Relaxed structures from a DFT study of interstitial Al at the 90° Shockley partial in Si (Fd-3m)

They can include metastable forms and reference structures, such as a clean host or a free molecule. Learned potentials proposed many of the starting structures, and made any amorphous part.

The defect in the dipole's cell (AlSi576, charge +2, net moment 0.6 μB), relaxed in r2SCAN:
577
Lattice="18.8433 -18.9121 -0.0004 21.0148 18.9121 -0.0003 0 0 15.3992" pbc="T T T"
Si 23.083 -12.991 0.045
Si 18.673 -12.201 0.042
Si 25.256 -12.158 0.035
Si 11.934 -9.844 0.034
Si 14.172 -9.046 0.001
Si 9.708 -5.782 0.049
Si 30.726 5.8 0.042
Si 26.261 9.071 0.001
Si 28.5 9.867 0.033
Si 15.17 12.169 0.035
Si 21.754 12.216 0.043
Si 17.342 13.002 0.045
Si 23.967 13.009 0.048
Si 21.008 -16.15 0.108
Si 16.56 -15.347 0.098
Si 16.458 -12.987 0.052
Si 7.478 -6.646 0.054
Si 9.695 -3.367 0.069
Si 31.779 -2.888 0.126
Si 5.068 -2.744 0.112
Si 35.364 2.758 0.112
Si 8.646 2.898 0.128
Si 30.763 3.385 0.062
Si 4.342 3.569 0.105
Si 32.957 6.669 0.055
Si 17.243 15.355 0.103
Si 23.87 15.367 0.097
Si 19.42 16.163 0.107
Si 37.948 -0.392 0.199
Si 2.482 0.405 0.2
Si 4.739 -0.389 0.265
Si 35.691 0.403 0.263
Si 31.343 -0.608 0.53
Si 9.089 0.621 0.534
Si 29.071 -0.625 1.411
Si 11.358 0.629 1.421
Si 15.735 -0.398 1.684
Si 22.396 -0.401 1.741
Si 17.996 0.389 1.743
Si 24.662 0.374 1.681
Si 27.329 3.45 1.733
Si 26.37 -5.927 1.837
Si 26.433 -3.588 1.796
Si 13.146 -3.472 1.822
Si 19.892 -3.549 1.821
Si 28.648 -2.904 1.783
Si 15.445 -2.744 1.814
Si 22.129 -2.749 1.808
Si 18.264 2.74 1.805
Si 24.95 2.724 1.783
Si 11.773 2.911 1.78
Si 13.987 3.597 1.796
Si 20.493 3.553 1.8
Si 14.051 5.935 1.838
Si 27.362 5.894 1.849
Si 15.295 -9.837 1.931
Si 21.947 -9.844 1.916
Si 28.52 -9.797 1.861
Si 17.527 -9.056 1.917
Si 24.143 -9.039 1.904
Si 30.739 -6.787 1.856
Si 17.556 -6.694 1.873
Si 24.164 -6.695 1.861
Si 13.087 -5.852 1.879
Si 19.79 -5.907 1.863
Si 20.619 5.909 1.863
Si 16.256 6.705 1.86
Si 22.851 6.71 1.852
Si 9.686 6.799 1.857
Si 16.28 9.049 1.904
Si 22.897 9.074 1.921
Si 11.904 9.808 1.861
Si 18.475 9.856 1.915
Si 25.123 9.874 1.916
Si 17.697 -16.141 2.03
Si 19.895 -15.348 2.024
Si 13.097 -13.015 1.984
Si 19.787 -12.992 1.974
Si 15.323 -12.207 1.971
Si 21.985 -12.198 1.964
Si 10.824 -9.017 1.961
Si 10.83 -6.612 1.962
Si 32.918 -5.982 1.965
Si 6.322 -5.876 1.984
Si 32.86 -3.65 2.039
Si 6.247 -3.505 2.024
Si 34.989 -2.759 2.039
Si 8.468 -2.644 2.031
Si 31.972 2.653 2.03
Si 5.438 2.77 2.04
Si 34.19 3.526 2.024
Si 7.567 3.662 2.041
Si 7.507 5.993 1.967
Si 29.625 6.645 1.964
Si 29.618 9.051 1.959
Si 18.441 12.211 1.964
Si 25.106 12.241 1.968
Si 20.639 13.007 1.973
Si 20.534 15.363 2.024
Si 22.732 16.156 2.03
Si 1.411 -0.396 2.118
Si 39.018 0.412 2.118
Si 34.627 -0.413 2.212
Si 5.805 0.424 2.214
Si 8.085 -0.308 2.394
Si 32.347 0.317 2.392
Si 12.372 -0.301 3.416
Si 28.044 0.295 3.404
Si 25.749 -0.407 3.581
Si 14.665 0.406 3.586
Si 29.653 -3.748 3.733
Si 16.54 -3.547 3.746
Si 23.197 -3.535 3.738
Si 18.799 -2.769 3.742
Si 25.421 -2.75 3.714
Si 12.027 -2.642 3.74
Si 19.054 -0.422 3.677
Si 21.306 0.363 3.675
Si 28.433 2.633 3.738
Si 14.991 2.749 3.714
Si 21.487 2.707 3.739
Si 17.212 3.54 3.737
Si 23.756 3.511 3.747
Si 10.772 3.759 3.731
Si 18.638 -9.841 3.848
Si 25.225 -9.824 3.834
Si 20.853 -9.05 3.836
Si 27.422 -9.049 3.787
Si 14.195 -6.668 3.809
Si 20.882 -6.692 3.793
Si 27.425 -6.729 3.767
Si 29.645 -6.053 3.769
Si 16.449 -5.908 3.793
Si 23.097 -5.891 3.781
Al 26.134 4.304 3.753
Si 17.319 5.896 3.781
Si 23.94 5.938 3.791
Si 10.778 6.063 3.77
Si 12.997 6.74 3.767
Si 19.532 6.704 3.792
Si 26.228 6.806 3.808
Si 13.001 9.06 3.788
Si 19.568 9.062 3.836
Si 15.198 9.836 3.833
Si 21.781 9.858 3.849
Si 16.56 -15.347 3.947
Si 16.458 -12.988 3.902
Si 23.083 -12.991 3.895
Si 18.673 -12.201 3.892
Si 25.256 -12.158 3.885
Si 11.933 -9.844 3.886
Si 14.172 -9.047 3.852
Si 7.486 -6.626 3.906
Si 9.717 -5.772 3.9
Si 9.699 -3.36 3.92
Si 30.758 3.388 3.924
Si 30.733 5.801 3.901
Si 32.962 6.67 3.905
Si 26.268 9.192 3.86
Si 28.529 9.894 3.888
Si 15.169 12.17 3.885
Si 21.753 12.219 3.893
Si 17.342 13.003 3.895
Si 23.967 13.008 3.903
Si 23.87 15.367 3.948
Si 21.008 -16.15 3.957
Si 31.78 -2.888 3.977
Si 5.069 -2.744 3.963
Si 37.948 -0.392 4.049
Si 2.482 0.405 4.05
Si 35.365 2.757 3.962
Si 8.646 2.898 3.978
Si 4.342 3.569 3.954
Si 17.244 15.355 3.954
Si 19.42 16.163 3.957
Si 4.739 -0.389 4.115
Si 35.691 0.402 4.115
Si 31.342 -0.609 4.38
Si 9.089 0.621 4.384
Si 29.072 -0.618 5.264
Si 11.358 0.629 5.272
Si 15.736 -0.398 5.536
Si 24.662 0.376 5.529
Si 26.432 -3.587 5.648
Si 28.646 -2.9 5.63
Si 22.397 -0.399 5.597
Si 17.997 0.389 5.598
Si 11.773 2.911 5.631
Si 13.987 3.596 5.647
Si 28.52 -9.797 5.71
Si 30.739 -6.788 5.705
Si 17.557 -6.693 5.724
Si 24.164 -6.694 5.711
Si 13.087 -5.852 5.73
Si 19.79 -5.906 5.713
Si 26.37 -5.926 5.687
Si 13.146 -3.472 5.673
Si 19.892 -3.548 5.671
Si 15.446 -2.744 5.666
Si 22.129 -2.748 5.66
Si 18.265 2.74 5.662
Si 24.95 2.721 5.694
Si 20.495 3.553 5.688
Si 14.051 5.934 5.688
Si 20.622 5.911 5.71
Si 16.256 6.705 5.711
Si 22.853 6.712 5.742
Si 9.685 6.799 5.706
Si 11.904 9.808 5.711
Si 13.097 -13.015 5.837
Si 19.787 -12.992 5.823
Si 15.323 -12.207 5.821
Si 21.985 -12.198 5.814
Si 15.295 -9.837 5.782
Si 21.947 -9.844 5.766
Si 17.527 -9.056 5.768
Si 10.824 -9.017 5.813
Si 24.143 -9.038 5.754
Si 10.83 -6.613 5.814
Si 32.918 -5.982 5.815
Si 6.322 -5.875 5.839
Si 27.324 3.44 5.762
Si 27.357 5.889 5.753
Si 7.507 5.993 5.817
Si 29.623 6.644 5.814
Si 16.28 9.049 5.754
Si 29.617 9.049 5.818
Si 22.896 9.077 5.767
Si 18.475 9.856 5.766
Si 25.12 9.879 5.804
Si 18.441 12.211 5.813
Si 25.105 12.245 5.827
Si 20.639 13.007 5.824
Si 17.697 -16.141 5.88
Si 19.895 -15.348 5.873
Si 32.86 -3.65 5.89
Si 6.247 -3.504 5.876
Si 34.99 -2.759 5.889
Si 8.468 -2.643 5.882
Si 31.975 2.653 5.888
Si 5.438 2.77 5.89
Si 34.192 3.527 5.875
Si 7.567 3.662 5.891
Si 20.535 15.363 5.874
Si 22.732 16.157 5.882
Si 1.411 -0.396 5.969
Si 39.018 0.412 5.968
Si 34.626 -0.413 6.063
Si 5.805 0.424 6.064
Si 8.085 -0.308 6.245
Si 32.345 0.316 6.243
Si 12.37 -0.304 7.266
Si 28.051 0.296 7.262
Si 25.751 -0.396 7.437
Si 14.663 0.404 7.437
Si 19.075 -0.404 7.528
Si 21.33 0.402 7.529
Si 27.422 -9.049 7.637
Si 20.883 -6.691 7.643
Si 27.425 -6.729 7.617
Si 29.645 -6.052 7.617
Si 16.452 -5.903 7.644
Si 23.098 -5.89 7.631
Si 29.652 -3.747 7.581
Si 16.548 -3.54 7.596
Si 23.199 -3.533 7.589
Si 18.809 -2.755 7.593
Si 25.422 -2.741 7.562
Si 12.024 -2.645 7.59
Si 14.989 2.748 7.566
Si 21.597 2.753 7.594
Si 17.209 3.539 7.592
Si 23.852 3.556 7.614
Si 10.771 3.759 7.582
Si 17.32 5.895 7.63
Si 10.778 6.063 7.62
Si 12.997 6.74 7.617
Si 19.535 6.701 7.644
Si 13.001 9.059 7.637
Si 23.083 -12.991 7.745
Si 18.673 -12.201 7.742
Si 25.256 -12.158 7.735
Si 11.934 -9.843 7.738
Si 18.639 -9.841 7.698
Si 25.226 -9.824 7.684
Si 14.173 -9.045 7.702
Si 20.854 -9.05 7.686
Si 14.198 -6.665 7.659
Si 28.465 2.615 7.674
Si 23.967 5.916 7.651
Si 26.216 6.69 7.675
Si 19.569 9.061 7.686
Si 26.26 9.072 7.707
Si 15.198 9.835 7.683
Si 21.783 9.856 7.701
Si 28.499 9.867 7.74
Si 15.17 12.169 7.734
Si 21.754 12.217 7.743
Si 17.343 13.002 7.745
Si 21.008 -16.15 7.806
Si 16.561 -15.347 7.797
Si 16.458 -12.987 7.752
Si 7.478 -6.646 7.757
Si 9.708 -5.782 7.751
Si 9.695 -3.367 7.77
Si 31.779 -2.888 7.827
Si 5.068 -2.743 7.814
Si 35.365 2.758 7.814
Si 8.646 2.898 7.828
Si 30.771 3.387 7.786
Si 4.342 3.569 7.804
Si 30.728 5.801 7.758
Si 32.958 6.67 7.755
Si 23.966 13.011 7.759
Si 17.244 15.355 7.804
Si 23.87 15.369 7.8
Si 19.42 16.163 7.807
Si 37.948 -0.392 7.899
Si 2.482 0.405 7.9
Si 4.739 -0.389 7.966
Si 35.691 0.402 7.965
Si 31.338 -0.609 8.233
Si 9.088 0.621 8.235
Si 29.068 -0.626 9.122
Si 11.357 0.629 9.122
Si 15.739 -0.397 9.385
Si 22.41 -0.39 9.446
Si 18.001 0.392 9.447
Si 24.672 0.401 9.386
Si 26.369 -5.925 9.536
Si 26.431 -3.586 9.496
Si 13.147 -3.472 9.523
Si 19.898 -3.543 9.521
Si 28.647 -2.906 9.481
Si 15.447 -2.742 9.515
Si 22.134 -2.739 9.509
Si 18.28 2.741 9.51
Si 24.975 2.744 9.518
Si 11.772 2.91 9.481
Si 27.272 3.488 9.54
Si 13.986 3.597 9.498
Si 20.515 3.551 9.523
Si 14.052 5.935 9.537
Si 15.297 -9.835 9.631
Si 21.947 -9.844 9.616
Si 28.52 -9.797 9.56
Si 17.528 -9.054 9.618
Si 24.143 -9.038 9.604
Si 30.739 -6.789 9.553
Si 17.559 -6.691 9.574
Si 24.164 -6.695 9.561
Si 13.086 -5.852 9.579
Si 19.792 -5.902 9.563
Si 20.627 5.909 9.563
Si 27.349 5.867 9.582
Si 16.257 6.704 9.56
Si 22.857 6.707 9.579
Si 9.685 6.799 9.556
Si 16.281 9.048 9.603
Si 22.898 9.069 9.619
Si 11.904 9.808 9.559
Si 18.476 9.855 9.616
Si 25.128 9.855 9.636
Si 17.698 -16.141 9.73
Si 19.896 -15.348 9.723
Si 13.097 -13.013 9.687
Si 19.787 -12.992 9.673
Si 15.323 -12.205 9.671
Si 21.985 -12.198 9.664
Si 10.819 -9.02 9.663
Si 10.829 -6.616 9.663
Si 32.918 -5.983 9.664
Si 6.32 -5.881 9.687
Si 32.86 -3.652 9.738
Si 6.245 -3.509 9.725
Si 34.99 -2.76 9.738
Si 8.466 -2.646 9.732
Si 31.984 2.658 9.745
Si 5.438 2.77 9.74
Si 34.198 3.528 9.728
Si 7.567 3.662 9.74
Si 7.507 5.993 9.666
Si 29.603 6.637 9.665
Si 29.615 9.041 9.664
Si 18.441 12.21 9.663
Si 25.108 12.226 9.673
Si 20.639 13.006 9.674
Si 20.535 15.362 9.724
Si 22.731 16.157 9.733
Si 1.411 -0.396 9.819
Si 39.018 0.412 9.818
Si 34.626 -0.414 9.913
Si 5.805 0.424 9.914
Si 8.085 -0.309 10.094
Si 32.347 0.318 10.092
Si 12.371 -0.304 11.116
Si 28.047 0.309 11.111
Si 25.753 -0.4 11.283
Si 14.664 0.405 11.285
Si 29.655 -3.755 11.429
Si 16.549 -3.539 11.446
Si 23.201 -3.532 11.437
Si 18.81 -2.753 11.442
Si 25.423 -2.742 11.413
Si 12.024 -2.645 11.439
Si 19.078 -0.402 11.377
Si 21.332 0.406 11.375
Si 28.41 2.649 11.439
Si 14.993 2.748 11.413
Si 21.606 2.756 11.44
Si 17.215 3.539 11.437
Si 23.866 3.551 11.444
Si 10.77 3.759 11.431
Si 18.639 -9.84 11.547
Si 25.225 -9.825 11.533
Si 20.854 -9.049 11.535
Si 27.422 -9.049 11.487
Si 14.198 -6.665 11.508
Si 20.884 -6.69 11.492
Si 27.425 -6.729 11.466
Si 29.646 -6.058 11.467
Si 16.452 -5.902 11.493
Si 23.098 -5.889 11.48
Si 17.321 5.896 11.48
Si 23.972 5.912 11.492
Si 10.778 6.063 11.469
Si 12.997 6.741 11.467
Si 19.535 6.701 11.491
Si 26.224 6.682 11.507
Si 13.001 9.061 11.487
Si 19.57 9.06 11.536
Si 15.198 9.835 11.533
Si 21.784 9.855 11.548
Si 16.566 -15.346 11.648
Si 16.458 -12.986 11.602
Si 23.083 -12.991 11.595
Si 18.673 -12.2 11.592
Si 25.256 -12.158 11.585
Si 11.933 -9.845 11.586
Si 14.172 -9.045 11.551
Si 7.477 -6.649 11.605
Si 9.707 -5.783 11.599
Si 9.695 -3.368 11.62
Si 30.738 3.385 11.62
Si 30.726 5.799 11.599
Si 32.955 6.669 11.604
Si 26.259 9.063 11.553
Si 28.497 9.864 11.586
Si 15.17 12.169 11.584
Si 21.754 12.216 11.592
Si 17.343 13.002 11.595
Si 23.969 13.003 11.603
Si 23.871 15.363 11.648
Si 21.008 -16.15 11.657
Si 31.78 -2.891 11.675
Si 5.068 -2.745 11.663
Si 37.949 -0.392 11.749
Si 2.482 0.406 11.75
Si 35.373 2.759 11.663
Si 8.645 2.898 11.678
Si 4.342 3.569 11.654
Si 17.244 15.354 11.653
Si 19.42 16.162 11.657
Si 4.739 -0.39 11.815
Si 35.692 0.402 11.814
Si 31.342 -0.613 12.08
Si 9.088 0.62 12.083
Si 29.069 -0.636 12.955
Si 11.357 0.629 12.97
Si 15.739 -0.397 13.234
Si 24.67 0.4 13.229
Si 26.431 -3.588 13.345
Si 28.648 -2.912 13.327
Si 22.409 -0.39 13.293
Si 18.001 0.392 13.294
Si 11.772 2.911 13.329
Si 13.986 3.597 13.344
Si 28.519 -9.797 13.41
Si 30.739 -6.788 13.406
Si 17.559 -6.691 13.423
Si 24.163 -6.695 13.41
Si 13.086 -5.852 13.428
Si 19.792 -5.902 13.412
Si 26.369 -5.927 13.387
Si 13.147 -3.472 13.372
Si 19.897 -3.543 13.37
Si 15.447 -2.742 13.364
Si 22.133 -2.739 13.358
Si 18.279 2.741 13.357
Si 24.974 2.743 13.358
Si 27.271 3.486 13.354
Si 20.515 3.55 13.365
Si 14.051 5.935 13.387
Si 20.627 5.909 13.411
Si 27.348 5.865 13.423
Si 16.257 6.704 13.409
Si 22.857 6.707 13.415
Si 9.685 6.799 13.406
Si 11.904 9.808 13.411
Si 13.096 -13.014 13.534
Si 19.787 -12.992 13.523
Si 15.322 -12.206 13.521
Si 21.985 -12.198 13.513
Si 15.296 -9.836 13.48
Si 21.947 -9.844 13.465
Si 17.528 -9.054 13.467
Si 10.818 -9.02 13.511
Si 24.143 -9.039 13.453
Si 10.829 -6.616 13.512
Si 32.918 -5.983 13.515
Si 6.32 -5.881 13.534
Si 7.507 5.993 13.516
Si 29.602 6.636 13.509
Si 16.281 9.048 13.454
Si 29.615 9.04 13.51
Si 22.898 9.069 13.467
Si 18.477 9.855 13.465
Si 25.129 9.854 13.479
Si 18.442 12.21 13.513
Si 25.108 12.225 13.521
Si 20.639 13.005 13.523
Si 17.699 -16.141 13.581
Si 19.896 -15.348 13.574
Si 32.86 -3.651 13.588
Si 6.245 -3.509 13.574
Si 34.989 -2.759 13.588
Si 8.466 -2.646 13.58
Si 31.979 2.657 13.571
Si 5.438 2.77 13.59
Si 34.195 3.527 13.57
Si 7.567 3.662 13.59
Si 20.535 15.361 13.574
Si 22.732 16.157 13.579
Si 1.411 -0.396 13.668
Si 39.018 0.412 13.667
Si 34.626 -0.412 13.762
Si 5.805 0.424 13.763
Si 8.085 -0.309 13.944
Si 32.346 0.32 13.939
Si 28.051 0.279 14.947
Si 12.369 -0.304 14.964
Si 25.749 -0.402 15.124
Si 14.662 0.404 15.133
Si 19.074 -0.404 15.225
Si 21.329 0.401 15.222
Si 28.462 2.612 15.204
Si 27.422 -9.049 15.337
Si 20.883 -6.692 15.342
Si 27.425 -6.729 15.316
Si 29.645 -6.053 15.319
Si 16.452 -5.903 15.342
Si 23.098 -5.891 15.33
Si 29.653 -3.748 15.281
Si 16.548 -3.54 15.295
Si 23.199 -3.535 15.286
Si 18.809 -2.756 15.291
Si 25.421 -2.745 15.263
Si 12.023 -2.645 15.288
Si 14.988 2.748 15.261
Si 21.596 2.752 15.286
Si 17.208 3.539 15.281
Si 23.851 3.555 15.274
Si 10.771 3.759 15.28
Si 17.32 5.895 15.33
Si 23.966 5.915 15.333
Si 10.778 6.064 15.319
Si 12.997 6.74 15.317
Si 19.534 6.701 15.338
Si 26.215 6.69 15.338
Si 13.001 9.06 15.338
Si 18.638 -9.841 15.397
Si 25.225 -9.824 15.383
Si 20.853 -9.05 15.385
Si 14.198 -6.665 15.358
Si 19.57 9.06 15.386
Si 15.198 9.835 15.383
Si 21.784 9.855 15.396
